Rb2Te5 (rubidium telluride) (C2/m, no. 12) / r2SCAN / volume 40.5 Å³/atom
CuN3 (copper nitride) (Cmcm, no. 63) / r²SCAN+rVV10 / volume 12.1 Å³/atom
La2AuNBr2 (Ibam, no. 72) / r2SCAN / volume 27.2 Å³/atom
Rh6Be2Al5 (R-3m) / r2SCAN / volume 12.7 Å³/atom
RbIrTe2 (rubidium iridium telluride) (R-3m, no. 166) / PBE / volume 30.1 Å³/atom
CdSiP2 chalcopyrite / r2SCAN / volume 21.2 Å³/atom
WMoI2Br4 (C2/m) / r²SCAN+U / volume 35.8 Å³/atom
GeH4 (R3, no. 146) / r²SCAN+rVV10 / volume 9.3 Å³/atom
Na2CoRuO4 (sodium cobalt ruthenium oxide) (P2/m, no. 10) / r²SCAN+U / volume 10.8 Å³/atom
TiSi5O12 (I222, no. 23) / r2SCAN / volume 14.7 Å³/atom
Cd2CrVO6 (cadmium chromium vanadium oxide) (P2_1/c, no. 14) / r²SCAN+U / volume 10.5 Å³/atom
LiCoMoCl6 (lithium cobalt molybdenum chloride) (P312, no. 149) / r²SCAN+rVV10 / volume 21.2 Å³/atom